| Crystal | Case | Method | Remark | Result |
|---|---|---|---|---|
| adsorbed NHN on Mo(321) | - | optB88-vdW//rev-vdW-DF2 | the same calculation in rev-vdW-DF2 missed its lab check | formation energy (against NH3(g) and H2(g)) -0.07 eV |
| Al(Me-amd) adsorbed on Al-terminated θ-CuAl2(001) | Me-amd: N,N'-dimethylacetamidinate | optB88-vdW//rev-vdW-DF2 | the same calculation in rev-vdW-DF2 missed its lab check | formation energy (against Al(s), CH4(g), NH3(g) and H2(g)) 2.43 eV |
| O_i in a-In-Ga-Zn-O (In:Ga:Zn = 1:2:1) | site relaxing to a peroxide at q = 0, d(O–Zn) = 2.03 Å and d(O–In) = 2.17 Å on the first O, d(O–In) = 2.18, 2.25, 2.52 Å on the second, E$_F$ = E$_{CBM}$, μ_O = ½E(O$_2$) | HISS | a learned potential made the glass; not checked against measurements, and a related check on crystals missed; a single hole may be bound too weakly; one site in one model | formation energy (charge -1) -1.13 eV |
| adsorbed B2 on Rh(211) | - | r2SCAN+rVV10//rev-vdW-DF2 | the same calculation in rev-vdW-DF2 missed its lab check; the slab's lower magnetic state isn't used | formation energy (against BH3(g) and H2(g)) -3.32 eV |
| an O vacancy near the interface of amorphous HfO2 on amorphous In2O3 | 0.5 Å into the amorphous In2O3 from interface 2, at a site bonded to 1 Hf + 2 In, Fermi level at the VBM of amorphous In2O3, against O2 molecules | HISS | one site in one model; a nearby site is lower; a lower state of another sort isn't counted; not converged with the cell's size; a lower structure may be missing; not checked against measurements | formation energy (charge +2) -2.85 eV |
| low-density amorphous InGaZnO$_4$ (4.75 g/cm³) with an O vacancy | averaged across sites, E$_F$ at the CBM, relative to half the O$_2$ energy | HSE | a learned potential made the glass; not checked against measurements | formation energy (charge +2) 4.16 eV; formation energy (charge 0) 3.25 eV |
| CH2CH(CH)O adsorbed on Ir(211) | - | optB88-vdW//rev-vdW-DF2 | the same calculation in rev-vdW-DF2 missed its lab check | formation energy (against CH4(g), H2O(g) and H2(g)) 2.47 eV |
| RuOCp adsorbed on Ru(0001) | - | r2SCAN+rVV10//rev-vdW-DF2 | the same calculation in rev-vdW-DF2 missed its lab check | formation energy (against Ru(s), CH4(g), H2O(g) and H2(g)) 5.44 eV |